Simulation summary

RPBE run on (001) Bi5S7 surface (space group No. 12) (remark: relaxed again to a c axis 9% longer than its try's) finished: H adsorption energy (RPBE) = 0.23 eV